Calculated properties

Compound	Case	Theory	Remark	Result
GaN (gallium nitride)	lithium on the gallium site adjacent to tin on the gallium site, charge 0, spin 1/2, about C1 symmetry	DD-PBE0 on HSE06 geometries	-	total spin population on the Ga atoms -0.01 electrons; total spin population on the Li atoms 0.02 electrons; total spin population on the N atoms 0.99 electrons; total spin population on the Sn atoms 0.00 electrons
monoclinic gallium(III) oxide	antimony on the gallium site, charge +1, spin 1/2, on the Ga site with 6 O at a mean 2.00 Å, about Cs symmetry	r2SCAN on HSE06 geometries	this charge is never the stable one	total spin population on the Ga atoms 0.09 electrons; total spin population on the O atoms 0.66 electrons; total spin population on the Sb atoms 0.26 electrons